DFT results

formula	symmetry	case	method	remark	result
Hf₂Ir	No. 227	Nb atom occupying a Hf lattice site (6-fold site), site fraction 1/16	r2SCAN	-	substitution energy 0.66 eV
scheelite-type calcium tungsten oxide	-	(101) face, 14.2 Å thick	HSE06	-	theoretical smallest direct gap 5.659 eV
ScHfNi	No. 62	-	PET-OMat-S (machine-learned potential)	-	shear modulus (Hill average) 37.22 GPa; Young's modulus (Hill average) 98.99 GPa; Poisson's ratio (Hill average) 0.330; longitudinal speed of sound in a polycrystal 4.186 km/s; transverse speed of sound in a polycrystal 2.109 km/s; elastic Debye temperature 265.4 K
CdZn2SSe2	I-4m2	(100) surface, 10.0 Å film	SCAN+rVV10	-	electron affinity 4.02 eV
Ag15In4Sn	P4/mmm	-	BEEF-vdW	-	density of states within about 0.4 eV of the Fermi level 0.303 states/eV per atom
NiBF₅	No. 15	S atom occupying a F lattice site (site 1 of 3), site fraction 1/20	PBEsol	not the ground state; doubtful	theoretical widest gap near the Fermi level 0.258 eV
Cd₃HgS₃Se	No. 8	(010) face, 10.4 Å thick	MACE-MPA-0 (machine-learned potential)	-	surface energy 0.22 J/m2
TaNbPd	No. 129	-	MACE-MPA-0 (machine-learned potential)	-	lowest optical phonon at the zone centre (negative if imaginary) 73.92 cm⁻¹
LaIrSbO	No. 129	(101) face, 7.6 Å thick	r2SCAN	-	work function 3.67 eV
MgAgCl₃	No. 162	-	LDA	-	hole mass (harmonic mean over directions) 2.224 m_e
Hf3Cu	P4/mmm	Mo substituting for Hf (13-fold site), 1 in 24	BEEF-vdW	-	density of states within about 0.4 eV of the Fermi level 0.924 states/eV per atom
Cs₅F₄Cl	No. 12	(110) face, 8.1 Å thick	LDA	-	ionization energy 5.26 eV